Crystal, Space group, System, Method, Remark, 600 K Seebeck coefficient when doped to 1e+18 carriers per cubic centimeter [μV K⁻¹], 600 K Seebeck coefficient when doped to 1e+19 carriers per cubic centimeter [μV K⁻¹], 600 K Seebeck coefficient when doped to 1e+20 carriers per cubic centimeter [μV K⁻¹], 600 K Seebeck coefficient when doped to 1e+21 carriers per cubic centimeter [μV K⁻¹]
niobium tetrachloride, #12, free holes, r²SCAN with spin–orbit coupling, "The undoped crystal's own electrons and holes change the coefficient by 10 μV/K or more up to 10¹⁹ per cm³ at 900 K, and the second set's often at heavier doping and lower temperature too. Those values, of which some even have their sign reversed, hang on the gap, and on giving electrons and holes the same relaxation time. r2SCAN usually makes a gap too narrow. HSE06 gives these bands a gap of 2.02 eV; The holes are so heavy that they may hop rather than move in bands, which the calculation assumes", 777, 583, 384, 175
LaTiSbO6, #149, free holes, r²SCAN with spin–orbit coupling, "The holes are so heavy that they may hop rather than move in bands, which the calculation assumes", 876, 678, 479, 281